compound; symmetry; case; functional; remark; result
GaAl4P2As3; Imm2; -; PET-OMat-S (machine-learned potential); -; "Hill-averaged shear modulus GH 42.00 GPa; polycrystalline Young's modulus (Hill) 105.3 GPa; Poisson's ratio (Voigt–Reuss–Hill average) 0.253; Vickers hardness predicted by an empirical model 6.343 GPa; polycrystalline P-wave velocity 6.083 km s⁻¹; shear sound speed (polycrystalline) 3.497 km s⁻¹"
PdSeO3; -; nanosheet; hybrid DFT (HSE06); -; CBM depth below vacuum 3.78 eV
rock-salt SnAs; Fm-3m; (110) surface, 12.1 Å film; DFT (LDA); -; workfunction 4.63 eV
IrCo2; P-6m2; (11-20) surface, 7.8 Å film; hybrid DFT (HSE06); not the ground state; calculated VBM–CBM gap 0.00 eV
Cu2MoSe4; P-42m; nanosheet, 1 layer; hybrid DFT (HSE06); -; IP 5.84 eV
CsPSSe2; Immm; (110) surface, 5.7 Å film; DFT (PBEsol); -; surface energy σ 0.07 J m-2
CoPt2Ni; -; (100) slab, about 9 Å thick ({110} on the underlying tetragonal axes), with Sn for the outermost Pt; HISS; -; "density of states within about 0.2 eV of the Fermi energy 0.218 states/eV per atom; degree of spin polarisation around EF 1.47 %; max. atomic spin moment ms 2.532 μ_B"
VNbO4; C2/m; -; GAM; doubtful: it includes the strain energy of another functional's geometry; heat of formation -2.13 eV per atom
NbV2Mo; P4/mmm; -; DFT (r2SCAN); -; density of states within about 0.4 eV of the Fermi energy 1.242 states/eV per atom
CdZn2SSe2; I-4m2; (100) surface, 10.0 Å film; DFT (LDA); -; IP 5.75 eV
NaAgIn2Te4; I-42m; -; DFT (PBEsol); -; atomic volume 35.1 Å3/atom
Ta2V3Ni; R-3m; neutral Ta on the vanadium site, 24-atom cell; hybrid DFT (HSE06); -; density of states within about 0.4 eV of the Fermi energy 0.778 states/eV per atom
(100)-oriented ScMnRuSi2 surface; I-4m2; 5.8 Å film; DFT (r2SCAN); -; surface energy σ 2.16 J m-2
(100)-oriented AgCu2Al surface; Pmmn; 8.6 Å film; DFT (PBEsol); -; surface energy σ 1.38 J m-2
Zr3IrN; Cmcm; neutral Zr monovacancy (15-fold site), 30-atom cell, from the pure elements; DFT (r2SCAN); -; defect formation energy 4.01 eV
anti-B-sesquioxide-type Mg3N2; C2/m; neutral Mg vacancy (site 4 of 5), 45-atom cell, Mg-rich; DFT (r2SCAN); -; defect formation energy 4.84 eV
Y2VAsO8; I-4m2; neutral O monovacancy (next to 1 V), 36-atom cell; DFT (r2SCAN); -; "avg. 1NN radial relaxation around the defect (+ outward, − inward) 0.139 Å; largest displacement of a host atom 0.156 Å"
MoCuAl4; P4/mmm; -; r2SCAN+SOC; -; density of states within about 0.2 eV of the Fermi energy 0.448 states/eV per atom
Pd3Al; I4/mcm; Pb substituting for Al, 1 in 8; r2SCAN+SOC; doubtful: it includes the strain energy of another functional's geometry; substitution energy 1.83 eV
Ta15Ru; Pm-3m; neutral Ru on the Ta site (site 4 of 4), 32-atom cell; HSE03; -; density of states within about 0.4 eV of the Fermi energy 0.949 states/eV per atom
Ba2Pt4Ga3Sn; P-4m2; neutral Sn on the Pt site (site 2 of 3), 30-atom cell; DFT (r2SCAN); -; "avg. 1NN radial relaxation around the defect (+ outward, − inward) 0.158 Å; largest displacement of a host atom 0.171 Å"
MgLaCuP2; P3m1; -; DFT (r2SCAN); -; atomic volume 20.6 Å3/atom
GeSi11; Fmm2; -; vdW-DF3-opt1; -; calculated occupied-unoccupied gap 0.177 eV
Nb5Te4; I4/m; (101) surface, 6.8 Å film; SOGGA; -; density of states within about 0.2 eV of the Fermi energy 0.675 states/eV per atom